DFT results

crystal & space group & case & theory & theoretical E$_{gap}$ [eV] & experiment \\
\hline
baddeleyite TiO$_2$ & - & biaxially strained by -1.5% in the (001) plane & DFT (r2SCAN) & 2.67 & unstrained TiO2 (phase not stated): band gap = 3.03 eV (300 K) \\
orthorhombic CaZr$_2$TeO$_8$ & Cmmm & biaxially strained by +1.5% in the (001) plane & hybrid DFT (HSE06) & 3.84 & - \\